With r2SCAN+D3(BJ), we obtain for ThOHI in R-3m a formation energy of -2.40 eV per atom.
With PET-OMat-S (machine-learned potential), we obtain for kesterite Ag2ZnSnTe4 an elastic constant C44 of 20.00 GPa, a Poisson's ratio (Hill average) of 0.333, a longitudinal speed of sound in a polycrystal of 3.148 km/s, a transverse speed of sound in a polycrystal of 1.575 km/s and an elastic Debye temperature of 163.7 K.
Calculations on RbCsMgBrCl3 in I4mm, tetragonal (+1% equibiaxial strain in (001)) with PET-OMAD-S (machine-learned potential) yield a lowest optical phonon at the zone centre (negative if imaginary) of 45.78 cm⁻¹.
With MACE-MPA-0 (machine-learned potential), we obtain for CaLaPdAg in Amm2 a lowest optical phonon at the zone centre (negative if imaginary) of 66.65 cm⁻¹.
Calculations on BaMg2S3 in P-3m1 with mBJ yield a hole mass (harmonic mean over directions) of 0.648 m_e.
Calculations on vanadium(III) oxide bromide in Pmmn, orthorhombic with rVV10 (remark: doubtful: two programs disagree under rVV10) yield a largest spin moment on one atom of 1.620 μB.
With rev-vdW-DF2, we obtain for CsAlS2 in C2/c, monoclinic (uniaxial [010] strain of +1.6%) a calculated smallest direct gap of 3.298 eV.
Calculations on ordered Ga0.4Al0.6P0.4Sb0.6 in R3m, rhombohedral with HSE yield a calculated smallest direct gap of 0.987 eV and a hole mass (harmonic mean over directions) of 0.181 m_e.
Calculations on MnO2 in Pnnm (at 4.5 GPa) with GGA-PBEsol yield a lowest optical phonon at the zone centre (negative if imaginary) of 188.8 cm⁻¹.
With r²SCAN, we obtain for BaPb3Se4 in Cmmm, orthorhombic (remark: doubtful) a mean electron effective mass of 0.17 electron masses.
Calculations on CsKAsF6 in P3m1, trigonal with GGA-PBEsol yield a density of 3.657 g/cm³, a mean distance to the nearest neighbour of 2.125 Å, a lattice constant a of 5.957 Å and a mean distance from the As site to its 6 nearest neighbours of 1.904 Å.
With r²SCAN, we obtain for ordered CdS0.8Se0.2 in R3m, rhombohedral a lowest optical phonon at the zone centre (negative if imaginary) of 26.38 cm⁻¹.
Calculations on BeZnGe2As4 in I-4, tetragonal with HSE yield a calculated smallest direct gap of 1.566 eV.
With HSE, we obtain for K3AgO2 in Ibam a calculated smallest direct gap of 3.071 eV.
Calculations on Ti3In5 in Pmmm, orthorhombic with TM yield a volume of 19.5 Å³ per atom.
Calculations on MgVO3 in Cmcm, orthorhombic with HISS yield a largest spin moment on one atom of 0.782 μB.